Task: estimate the r²SCAN+rVV10 result for the reaction SiMe3(OMe) → C4H11OSi* + H* (by C-H scission, on the surface's metal atoms; SiMe3(OMe) = methoxytrimethylsilane) on bare TiN(100) (1.16 nm² cell).
Answer: Bader charge of the reacting Ti atom at the transition state 1.84 e, Bader charge of the reacting C atom at the transition state -1.10 e and Bader charge of the reacting H atom at the transition state -0.18 e